{"compound": "α-cristobalite SiO2(101) surface with 4.9 single silanol groups per nm²", "system": "band of the O-H stretch of OH bonded to Hf (one mode per cell) at the reacting site after the step Hf-O-H* + TiCl4 → Hf-O-TiCl3* + HCl (earlier: HfCl4 binds at O-H and loses Cl as HCl, then H2O replaces the grafted group's Cl with OH, releasing HCl (three times)), cell area 1.6 nm²", "method": "rev-vdW-DF2", "remark": "not checked against measurements; the product may have lower forms", "infrared intensity (per cell, field normal to the surface) [km/mol]": 30}